Calculated properties

crystal & symmetry & system & theory & remark & result & observed \\
\hline
V6CN5 & P-3m1, trigonal & - & r2SCAN & - & near-Fermi-level density of states (DOS, window half-width ≈ 0.4 eV) 0.774 states/eV per atom & - \\
Ga5AlN4Sb2 & Pmm2, orthorhombic & - & r2SCAN & - & near-Fermi-level density of states (DOS, window half-width ≈ 0.4 eV) 0.132 states/eV per atom & - \\
intermetallic Y3InAg2 & P-3m1, trigonal & - & PBEsol & - & near-Fermi-level density of states (DOS, window half-width ≈ 0.4 eV) 0.895 states/eV per atom; modulus of rigidity (Hill average) 25.91 GPa; VRH Young's modulus 69.30 GPa; highest zone-center phonon frequency of the computed cell 170.3 cm⁻¹; energy of mixing ΔE_mix (reference states: YAg and YIn, both in space group Pm-3m) -4.552 meV per atom; polycrystalline Poisson's ratio ν (Hill average) 0.337 & - \\
intermetallic AgSn2 & I4/mcm, tetragonal & - & HISS & - & near-Fermi-level density of states (DOS, window half-width ≈ 0.4 eV) 0.367 states/eV per atom & - \\
WC-type TaN & - & - & HSE06 & - & near-Fermi-level density of states (DOS, window half-width ≈ 0.4 eV) 0.024 states/eV per atom; highest zone-center phonon frequency of the computed cell 610.0 cm⁻¹ & - \\
Pb3C2Ge & Cm, monoclinic & - & r2SCAN & - & near-Fermi-level density of states (DOS, window half-width ≈ 0.4 eV) 0.163 states/eV per atom & - \\
titanium tantalum vanadium nitride TiTa3V2N6 & R32, rhombohedral & - & PBEsol & - & near-Fermi-level density of states (DOS, window half-width ≈ 0.4 eV) 0.352 states/eV per atom; modulus of rigidity (Hill average) 206.5 GPa; VRH Young's modulus 514.8 GPa; elastic tensor component C11 630.7 GPa; elastic tensor component C12 202.6 GPa; elastic tensor component C13 172.0 GPa & - \\
intermetallic In2Sc2Ni & Fmmm, orthorhombic & - & PBEsol & - & near-Fermi-level density of states (DOS, window half-width ≈ 0.4 eV) 0.817 states/eV per atom; highest zone-center phonon frequency of the computed cell 230.3 cm⁻¹ & - \\
Cu2HgSnTe2Se2 & Fmm2 & - & r2SCAN+SOC & - & near-Fermi-level density of states (DOS, window half-width ≈ 0.4 eV) 0.133 states/eV per atom; energy of mixing ΔE_mix (reference states: Cu2HgSnTe4 and Cu2HgSnSe4, both in space group I-42m) 16.66 meV per atom & - \\
intermetallic Hf3Zr5Al4 & Cm, monoclinic & - & PBEsol & - & near-Fermi-level density of states (DOS, window half-width ≈ 0.4 eV) 0.797 states/eV per atom; modulus of rigidity (Hill average) 58.86 GPa; VRH Young's modulus 148.7 GPa; highest zone-center phonon frequency of the computed cell 332.6 cm⁻¹; energy of mixing ΔE_mix (reference states: Zr2Al and Hf2Al, both in space group P-62m) 3.595 meV per atom; polycrystalline Poisson's ratio ν (Hill average) 0.264 & - \\
lanthanum yttrium iron silicide La2YFe3Si6 & C2/m, monoclinic & - & vdW-DF3-opt1 & - & near-Fermi-level density of states (DOS, window half-width ≈ 0.4 eV) 0.745 states/eV per atom & - \\
Ga3N2As & P3m1 & +1% biaxial strain in the (10-10) plane & HSE06 & - & near-Fermi-level density of states (DOS, window half-width ≈ 0.4 eV) 0.062 states/eV per atom; E_strained − E_unstrained 2.327 meV per atom; mean biaxial stress (tension positive) 2.513 GPa & - \\
zirconium tantalum carbide ZrTaC2 & P4mm, tetragonal & - & WC & - & near-Fermi-level density of states (DOS, window half-width ≈ 0.4 eV) 0.280 states/eV per atom & - \\
HfZrZnIn & I4/mmm & - & HISS & - & near-Fermi-level density of states (DOS, window half-width ≈ 0.4 eV) 0.590 states/eV per atom; energy of mixing ΔE_mix (reference states: Zr2ZnIn and Hf2ZnIn, both in space group P4/mmm) -8.732 meV per atom & - \\
SrTaP2O8 & C2/m, monoclinic & +2% isotropic strain within the (001) plane & PBEsol & - & near-Fermi-level density of states (DOS, window half-width ≈ 0.4 eV) 0.398 states/eV per atom; E_strained − E_unstrained 2.899 meV per atom; mean biaxial stress (tension positive) 1.756 GPa & - \\
intermetallic HfZr5Rh4Cu2 & I4mm, tetragonal & +1.5% isotropic strain within the (110) plane & HISS & - & near-Fermi-level density of states (DOS, window half-width ≈ 0.4 eV) 0.579 states/eV per atom; E_strained − E_unstrained 2.165 meV per atom; mean biaxial stress (tension positive) 1.376 GPa & - \\
scandium niobium germanide ScNbGe & P4/nmm, tetragonal & - & TM & - & near-Fermi-level density of states (DOS, window half-width ≈ 0.4 eV) 0.750 states/eV per atom & - \\
TaGa2F8 & C2/m & - & rVV10 & - & near-Fermi-level density of states (DOS, window half-width ≈ 0.4 eV) 0.080 states/eV per atom & - \\
MnSn2 & I4/mcm & - & mBEEF & - & near-Fermi-level density of states (DOS, window half-width ≈ 0.4 eV) 0.675 states/eV per atom; degree of spin polarisation around E_F -32.01 %; largest on-site spin moment 3.476 μ_B & ordered moment = 2.33 μB (for Mn) \\
intermetallic NbV2Au9 & P-3m1, trigonal & - & r2SCAN & - & near-Fermi-level density of states (DOS, window half-width ≈ 0.4 eV) 0.801 states/eV per atom; degree of spin polarisation around E_F 35.91 %; highest zone-center phonon frequency of the computed cell 177.5 cm⁻¹; largest on-site spin moment 2.852 μ_B & - \\
Al3GaN2As2 & Amm2, orthorhombic & - & r2SCAN & - & near-Fermi-level density of states (DOS, window half-width ≈ 0.4 eV) 0.143 states/eV per atom & - \\
barium titanium selenide Ba3Ti2Se6 & I4/mmm, tetragonal & - & r2SCAN & doubtful & near-Fermi-level density of states (DOS, window half-width ≈ 0.4 eV) 0.586 states/eV per atom; degree of spin polarisation around E_F 82.09 %; largest on-site spin moment 0.768 μ_B & - \\
intermetallic NiAg4 & I4/m, tetragonal & - & mBEEF & - & near-Fermi-level density of states (DOS, window half-width ≈ 0.4 eV) 0.596 states/eV per atom & - \\
intermetallic HfTa3Nb2Au2 & I4mm, tetragonal & - & r2SCAN & - & near-Fermi-level density of states (DOS, window half-width ≈ 0.4 eV) 0.818 states/eV per atom; highest zone-center phonon frequency of the computed cell 228.0 cm⁻¹; energy of mixing ΔE_mix (reference states: Ta2NbAu and Hf2NbAu, both in space group P4/mmm) -4.131 meV per atom & - \\
La4SeO & Cm, monoclinic & - & HSE06 & - & near-Fermi-level density of states (DOS, window half-width ≈ 0.4 eV) 0.809 states/eV per atom & - \\
intermetallic IrPtAl2 & Cmme, orthorhombic & - & HSE06 & - & near-Fermi-level density of states (DOS, window half-width ≈ 0.4 eV) 0.340 states/eV per atom; modulus of rigidity (Hill average) 89.69 GPa; VRH Young's modulus 236.4 GPa; highest zone-center phonon frequency of the computed cell 422.5 cm⁻¹; polycrystalline Poisson's ratio ν (Hill average) 0.318; polycrystalline P-wave velocity 5.091 km/s & - \\
intermetallic Nb6PdAu & Pm-3, cubic & - & LDA & - & near-Fermi-level density of states (DOS, window half-width ≈ 0.4 eV) 1.101 states/eV per atom; energy of mixing ΔE_mix (reference states: Nb3Au and Nb3Pd, both in space group Pm-3n) 0.777 meV per atom & - \\
Ni5PtCu4Ga2 & C2/m & - & PBEsol & - & near-Fermi-level density of states (DOS, window half-width ≈ 0.4 eV) 0.708 states/eV per atom; modulus of rigidity (Hill average) 66.19 GPa; VRH Young's modulus 178.6 GPa; highest zone-center phonon frequency of the computed cell 281.1 cm⁻¹; energy of mixing ΔE_mix (reference states: Ni3Cu2Ga and Pt3Cu2Ga, both in space group Cmmm) 20.74 meV per atom; polycrystalline Poisson's ratio ν (Hill average) 0.349 & - \\
rubidium iron iridium arsenide Rb2FeIr3As4 & C222, orthorhombic & - & PBEsol & - & near-Fermi-level density of states (DOS, window half-width ≈ 0.4 eV) 0.265 states/eV per atom; modulus of rigidity (Hill average) 35.58 GPa; VRH Young's modulus 87.95 GPa; highest zone-center phonon frequency of the computed cell 294.1 cm⁻¹; polycrystalline Poisson's ratio ν (Hill average) 0.236; polycrystalline P-wave velocity 3.491 km/s & - \\
manganese chromium aluminum boride MnCr3Al2B4 & Cm, monoclinic & - & optB88-vdW+SOC & - & near-Fermi-level density of states (DOS, window half-width ≈ 0.4 eV) 0.441 states/eV per atom & - \\
Heusler LaAg2In & - & - & HSE06 & - & near-Fermi-level density of states (DOS, window half-width ≈ 0.4 eV) 0.359 states/eV per atom & - \\
strontium niobium oxide SrNbO3 & Imma, orthorhombic & - & HISS & - & near-Fermi-level density of states (DOS, window half-width ≈ 0.4 eV) 0.222 states/eV per atom & - \\